1. B at the Σ9 (114)[1-10] symmetric tilt boundary in body-centred cubic W, interstitial solute, N/A = 1.17 nm⁻²: LAK + Landauer transport (remark: the same calculation in r2SCAN missed its lab check on pure metals' clean boundaries; may not be converged) solute-induced increase in specific grain boundary resistance -0.050 fΩ m², AR 1.49 fΩ m², mean electron reflectivity 53.4 %, Landauer conductance per unit area 0.3573 ×10¹⁵ S/m²
2. reaction Mo((CH3)3CN)2(N(CH3)2)2* + O* → Mo((CH3)3CN)2(CH3NCH2)(N(CH3)2)* + OH* on Mo(111): r²SCAN+rVV10//rev-vdW-DF2 (remark: the same calculation in rev-vdW-DF2 missed its lab check) Ea relative to separately adsorbed reactants 0.61 eV
3. pseudomorphic Fe on Ru(0001): r²SCAN+rVV10 (remark: this method missed its lab check on wetting) per-atom energy of deposited monolayer 1 relative to the unstrained bulk metal (negative if the film wets the substrate) 0.10 eV, energy change per atom on transferring metal from its unstrained bulk to monolayer 2 -0.04 eV, energy change per atom on transferring metal from its unstrained bulk to monolayer 3 0.15 eV, Δγ = (EML/sub − E_sub − N E_bulk)/A 0.25 J/m2, per-atom atomization energy of the first adsorbed monolayer, to free atoms and the bare substrate 4.79 eV, burial energy per atom of the first monolayer, below the substrate's top layer 0.19 eV
4. Hf in place of one Co atom in the top plane of the ferromagnetic Co(0001) surface: BEEF-vdW on rescaled rev-vdW-DF2 geometries (remark: the same calculation in rev-vdW-DF2 missed its lab check on pure metals) substitution energy of Hf for Co relative to solid Hf and ferromagnetic bulk Co -0.52 eV, segregation energy relative to the equivalent site 4.0 Å below the surface (negative if this site is favored) -0.58 eV
5. amorphous In-Ga oxide (In:Ga = 3:1), O atom (bonded to 2 In and 2 Ga at 1.86 to 2.20 Å), defect-free, quenched sample 3: r²SCAN with semicore states (remark: such values missed their lab check; a learned potential made the glass) C_Q(¹⁷O) 1.93 MHz
6. Ge(100)-(2×1), with one SH and one H on each dimer, and every SH on the same side of the row, Si atom (in C3H9Si; bonded to 3 C, and to S of the surface) of the adsorbed product of the step S-H* + SiMe3(NMe2) → S-SiMe3* + HNMe2, coverage 0.78 per nm²: HSE06 ΔSCF on r²SCAN+rVV10 geometries (remark: its lab check passed, but had no case like this; the product may have lower forms) BE(Si 2p3/2) relative to E_vac of the surface prior to adsorption (single-line experimental calibration) 105.45 eV
7. the reaction Ir(CH2CHCHCH2)(Cp)* + O* → Ir(cyclo[CCHCHCHCH])(CH2CHCHCH2)* + OH* on Ir(111): RPBE//rev-vdW-DF2 (remark: this method puts whole depositions too far uphill) ΔE_rxn (species adsorbed separately) -1.52 eV
8. a Si dangling bond (backed by three O) with As in place of the Si near the interface of SiO2 on the polar faces of 4H-SiC, 4.6 Å into the amorphous SiO2 from interface 1, the Si face, (0001), of 4H-SiC against SiO2: TASK (remark: one site in one model; shallow levels aren't counted) q (stable for all EF in the 4H-SiC gap) 0.00 e
9. 2-atom Mo nanocluster on the hydroxylated α-Al2O3(0001) surface carrying 15.3 bridging OH per nm², most stable cluster geometry obtained, surface reaction not included: DFT (PBEsol) (remark: the same calculation in r2SCAN+rVV10 missed its lab check) E/atom above the bulk metal 4.20 eV, mean adsorption energy per atom relative to free atoms (positive = exothermic) 2.92 eV
10. MoSi2 (space group I4/mmm), C11b structure, in tension along [001], other stresses relaxed: DFT (r2SCAN) ρv² of the slowest elastic wave at 5% elongation 144.0 GPa, ρv² of the slowest elastic wave at 7.5% elongation 121.1 GPa
11. gas-phase dissociative ionization e⁻ + HfCl(OMe)2 → HfCl(OMe)⁺ + OCH3 + 2 e⁻: B2GP-PLYP-D3(BJ)//ωB97X-D3(BJ) (remark: not checked against measurements) thermochemical reaction threshold ΔE(0 K) 11.91 eV
12. second intermediate in the aqueous cleavage of the Si-N bond of Si(NHSiH3)3-NH2 (a cluster model of silicon nitride) by OH⁻ with N(CH3)4⁺, 3 further explicit waters, etchant at 1 mol/L, its parts already together, associative path; at this point: adduct: ωB97M-V/SMD//B3LYP-D4 bond order (Wiberg) of the Si–N linkage to the departing fragment 0.32, net atomic charge of the silicon centre from intrinsic atomic orbitals 1.71 e, partial charge on the leaving nitrogen from intrinsic atomic orbital analysis -0.76 e, Si-O WBO (newly formed bond) 0.73
13. the gas-phase protolysis WH2Cp2 + N2H4 → WH(NH2NH)Cp2 + H2: ωB97X-D3(BJ) ΔS_rxn at 298 K and 1 bar -38.0 J/(mol K), ZPE correction to ΔH_rxn -20.4 kJ mol⁻¹
14. Chevrel phase LiMo6Se8, crystal structure from r2SCAN: DFT (PBEsol) ballistic-limit conductance per cross-sectional area, current crossing the (0001) plane 0.166 ×10¹⁵ S/m², ballistic-limit conductance per cross-sectional area, current crossing the (10-10) plane 0.186 ×10¹⁵ S/m², ballistic-limit conductance per cross-sectional area, current crossing the (11-20) plane 0.179 ×10¹⁵ S/m², ballistic-limit conductance per cross-sectional area, current crossing the (10-11) plane 0.176 ×10¹⁵ S/m²
15. a-In-Zn-O (cation ratio In:Zn = 1:1), O atom (bonded to 4 In; 3.93 Å from the defect) at an O vacancy (charge +2; the missing O was bonded to 2 In and 2 Zn; nearest metals Zn at 2.3 Å, In at 2.5 Å, In at 2.7 Å, Zn at 3.1 Å and Zn at 3.2 Å): DFT (r2SCAN) (remark: not checked against measurements; a learned potential made the glass; without the cell's charged background, about 0.2 eV higher per unit of positive charge; with the core hole its sign may differ) initial-state O 1s binding energy relative to the average for oxygen in the defect-free film 0.05 eV, initial-state chemical shift of the O 1s XPS binding energy from the same atom's defect-free value 0.00 eV
16. dissociation of SiCl2(OH)2⁻ into SiCl(OH)2 and Cl⁻ in the gas phase: ωB97M-V//ωB97X-D3(BJ) (remark: not checked against measurements) dissociation energy D_0 1.50 eV
17. amorphous SiO2 with 4.1 OH per nm², reaction O-H* + Hf(OiPr)4 → O-Hf(OiPr)3* + iPrOH (Hf(OiPr)4 = tetraisopropoxohafnium) at a full inhibitor layer of bis(dimethylamino)dimethylsilane (bound by SiMe2(NMe2)2 + H* → SiC4H12N* + C2H7N; 2.1 per nm²), 1.45 nm² cell, gas at 10 Pa: transition-state theory on ωB97M-V//r²SCAN+rVV10 (remark: not checked against measurements; an unconfirmed saddle; one patch of a glass that a learned potential made; the separated products may be too high; the slab has a lower form; with estimated vibrations) log10 of net reaction events per site per second at 150 °C, disregarding competing reactions 0.6, log10 of net reaction events per site per second at 250 °C, disregarding competing reactions -0.5, log10 of net reaction events per site per second at 350 °C, disregarding competing reactions -1.2
18. gaseous RuOBr2, name: dibromooxoruthenium: B2GP-PLYP-D3(BJ)//ωB97X-D3(BJ) (remark: not checked against measurements; a ground state's spin is unsure; spin-contaminated) vertical ionization energy 9.48 eV, IE_ad 9.40 eV
19. gas-phase dissociative ionization e⁻ + Zr(SiH3)(OMe)3 → Zr(OMe)3⁺ + SiH3 + 2 e⁻: B2GP-PLYP-D3(BJ)//ωB97X-D3(BJ) (remark: not checked against measurements) thermochemical reaction threshold ΔE(0 K) 8.52 eV
20. isolated neutral Ag–Sn atom pair, lowest-lying electronic state obtained: scalar-relativistic r²SCAN HOMO energy at 1.4 Å -5.08 eV, HOMO energy at 1.5 Å -4.89 eV, HOMO energy at 1.6 Å -4.75 eV, HOMO energy at 1.8 Å -4.42 eV, HOMO energy at 2 Å -4.31 eV, HOMO energy at 2.2 Å -4.26 eV
21. gas-phase reaction GeCl3Br → GeCl2Br + Cl: a collision-limit estimate on CCSD(T)//PBE0-D3(BJ) (remark: not checked against measurements) log10 k∞ (s⁻¹), upper bound, 200 °C -22.7, log10 k∞ (s⁻¹), upper bound, 300 °C -15.7, log10 k∞ (s⁻¹), upper bound, 400 °C -10.8
22. amorphous In-Ga-Zn oxide (In:Ga:Zn = 1:1:2), O atom (bonded to 1 Ga and 2 Zn; to 1 In, 1 Ga and 2 Zn without the defect; 2.75 Å from the defect) at an O vacancy holding one H (charge +1; as H on metal; the missing O was bonded to 3 In and 1 Zn; nearest metals Zn at 1.9 Å, In at 2.2 Å, In at 2.3 Å, In at 2.7 Å and Zn at 3.6 Å): DFT (r2SCAN) (remark: such values missed their lab check; a learned potential made the glass; includes a lasting rearrangement of the glass) C_Q(¹⁷O) 2.61 MHz, ηQ 0.68
23. Co-decorated Σ11 (332)[1-10] STGB of FCC Cu, replacing Cu, 3.34 solute atoms per nm²: DFT (r2SCAN) (remark: the solute's site lies off the boundary plane) shortest cobalt-copper distance 2.49 Å, d_min(Co-Co) 2.53 Å, Bader charge qB of the Co impurity 0.15 e, Δδn (normal expansion, relative to clean GB) 0.00 Å, moment on the Co solute atom 1.81 Bohr magnetons
24. clean TiN(100) vs. a-SiO2 with 4.1 OH/nm², initial uptake of MoCl5 after the inhibitor butanethiol (100 Pa; a layer with a one-molecule gap in each cell wherever it stays), under 10 Pa of precursor: transition-state theory on r²SCAN+rVV10 (no better than guessing on published processes) (remark: this method missed its lab check on sticking probabilities; first steps on ideal surfaces, not a film's selectivity; one patch of a glass that a learned potential made; the limits are for a further step that takes 1 s or no time; the slab has a lower form; this approach missed its lab check on selectivity; uptake on SiO2 may be too low; uptake on TiN(100) is rough) lower bound of log10 of the TiN(100)-to-SiO2 uptake-rate ratio at 250 °C -6.0, lower bound of log10 of the TiN(100)-to-SiO2 uptake-rate ratio at 400 °C -4.8, lower bound of log10 of the TiN(100)-to-SiO2 uptake-rate ratio at 550 °C -4.0, upper estimate of the log10 relative uptake rate, TiN (100) versus SiO2, at 250 °C 0.2, upper estimate of the log10 relative uptake rate, TiN (100) versus SiO2, at 400 °C 0.1, upper estimate of the log10 relative uptake rate, TiN (100) versus SiO2, at 550 °C 0.0
25. a free-standing (001) film of 6 cation layers cut from polar orthorhombic (Pca21) Hf0.5Zr0.5O2, polar axis c, Hf and Zr in alternate planes, 1×2 cell, with 2 × (OH⁻ added on the positive face and H⁺ added on the negative face), doped with 2 Gd for Hf and 1 O vacancy per 53 Å² cell, dopants in the outermost cation layer at the polarization's negative face: PBEsol on r²SCAN+rVV10 geometries (remark: not checked against measurements; sensitive to the arrangement of H) change in vacuum-level discontinuity on dopant incorporation (surface with positive polarization charge minus surface with negative polarization charge) -0.43 eV
26. amorphous InGaZnO4 with 6.9 OH/nm², tricarbonyl(trimethylenemethane)ruthenium adsorbed, 1.16 nm² surface unit cell: transition-state theory on r²SCAN+rVV10 (remark: not checked against measurements; one patch of a glass that a learned potential made; the slab has a lower form) Arrhenius activation energy for molecular desorption (250 °C) 0.71 eV, log10(A_des / s⁻¹) for molecular desorption at 250 °C 17.1, base-10 logarithm of the rate constant for desorption of the intact molecule in s⁻¹ at 150 °C 8.7, base-10 logarithm of the rate constant for desorption of the intact molecule in s⁻¹ at 250 °C 10.3, base-10 logarithm of the rate constant for desorption of the intact molecule in s⁻¹ at 350 °C 11.4, base-10 logarithm of the rate constant for desorption of the intact molecule in s⁻¹ at 450 °C 12.2
27. N dangling bond (backed by three Ga) with O in place of the N near the interface of SiO2 on the polar faces of GaN, 1.1 Å deep in GaN, interface 2, N-face (000-1) GaN/SiO2: HISS (remark: one site in one model; shallow levels aren't counted) stable charge state across the GaN band gap 0.00 e
28. Pca2_1 HfO2 (111) slab in vacuum (2 cation layers), polar c axis, 1×2 supercell, 1 O²⁻ added to the positive surface and as many removed from the negative surface per 90 Å² cell, surfaces labeled by the as-cut polarization: LDA on r²SCAN+rVV10 geometries (remark: not checked against measurements) energy of the uncleaved crystal above the bulk monoclinic phase (space group P21/c) 48.6 meV per cation
29. GaN, substitutional cadmium impurity at the gallium site (Cd_Ga), net spin moment: 1 μB for charge 0, 0 μB for charge -1: DFT (r2SCAN) (remark: such values missed their lab check) ΔE_rel at q = 0, initial geometry q = -1 0.19 eV, S (q = 0, from the q = -1 geometry) 2.9, effective harmonic phonon energy of the q = 0 potential energy curve in the 0/-1 configuration coordinate diagram 31 meV, ΔE_rel at q = -1, initial geometry q = 0 0.21 eV, S (q = -1, from the q = 0 geometry) 3.3, effective harmonic phonon energy of the q = -1 potential energy curve in the 0/-1 configuration coordinate diagram 39 meV
30. Al substituting for Ga at the 180° domain wall on (21-30) in wurtzite GaN, IDB* structure, kink-kink separation 2.5 cells, kink-mediated wall motion using the existing kinks, defect charge state q = 0, areal density 1/(87 Å²) on the wall: r²SCAN+rVV10 (remark: not checked against measurements) trapping energy of the defect at the domain wall, positive if attractive 0.063 eV, absolute energy difference between the two domains 0.000 eV
31. amorphous InGaZnO_x (In/Ga/Zn molar ratio 2/1/2), In atom (bonded to 6 O; 3.49 Å from the defect) at an O vacancy holding one H (charge -1; as H on metal; the missing O was bonded to 1 In, 1 Ga and 2 Zn; nearest metals Ga at 1.5 Å, In at 1.9 Å, Zn at 2.2 Å, In at 3.0 Å and In at 3.6 Å): LAK on r²SCAN geometries (remark: such values missed their lab check, which had only other elements; a learned potential made the glass; metals trap two of the electrons, and in HSE06 such forms are almost never as stable as charge +1) nuclear quadrupole interaction constant C_Q(¹¹⁵In) 242 MHz
32. gas-phase reaction MoO2(acac)2 + NH3 → MoO2(NH2)(acac) + Hacac, acac: acetylacetonato: ωB97M-V imaginary frequency of the transition state (absolute value) 312 cm⁻¹, dTS(N-H), breaking bond 1.473 Å, dTS(Mo-O), breaking bond 3.866 Å, transition-state O-H bond length (bond being formed) 1.085 Å, transition-state Mo-N bond length (bond being formed) 2.063 Å